Computed values

alpha-GaN, Li in an interstitial position neighboring substitutional Li on the Ga site ($\mathrm{Li_{i}}$–$\mathrm{Li_{Ga}}$), charge 0, spin 1/2, about Cs symmetry, nucleus: Ga with 4 N at 1.93 to 1.96 Å, 1.94 Å from the atom with the most spin; r2SCAN on HSE06 geometries; e²qQ/h for ⁶⁹Ga: 14.0 MHz; Voronoi atomic spin population ρ: -0.009 electrons